Calculated properties

With ωB97X-D3(BJ), we obtain for the activated complex through which H<sub>2</sub>S oxidatively adds to RhCl(CO) in the gas phase to yield RhH(SH)Cl(CO) (singlet reaction channel) a r(S–H) for the bond being broken of 1.75 Å, a Mayer bond order for the S-H bond being cleaved of 0.37, a r_Rh–S (forming bond) of 2.30 Å, a Mayer bond index for the forming Rh-S bond of 0.84, a r_Rh–H (forming bond) of 1.58 Å and a Mayer bond index for the forming Rh-H bond of 0.61.
With ωB97X-D3(BJ), we obtain for the reactant complex of the gas-phase oxidative addition Rh(C2H4)Cp + H2S → RhH(C2H4)Cp(SH) (spin multiplicity 1) a d(S–H) for the bond broken by the reaction of 1.35 Å, a Mayer bond order for the sulfur–hydrogen bond that undergoes cleavage in the reaction of 0.94, a Rh-S internuclear distance for the bond formed in going from reactants to products of 2.28 Å, a Mayer bond order (MBO) of the Rh–S bond created during the reaction of 0.68, a Rh-H internuclear distance for the bond formed in going from reactants to products of 3.00 Å and a Mayer bond order (MBO) of the Rh–H bond created during the reaction of 0.00.